formula	space group	system	theory	remark	result
WCo	R-3m	(10-10) surface, 5.4 Å film	EAM (force field)	-	surface energy 2.3 J/m2
Rb$_2$PdAgF$_6$	I4/mmm	Ca dopant on a Rb site, 1 in 6	r²SCAN	-	density of states within about 0.4 eV of the Fermi level 0.277 states/eV per atom
NbCo$_4$Cu	F$\bar{4}$3m	-	r²SCAN	-	density of states within about 0.4 eV of the Fermi level 0.967 states/eV per atom; spin polarisation near the Fermi level -48.59 %; largest spin moment on one atom 1.683 μB
ordered GaTe$_{0.375}$Se$_{0.625}$	Cm	free-standing 2D crystal, 1 layer	PBEsol+D3	doubtful	electron affinity 4.1 eV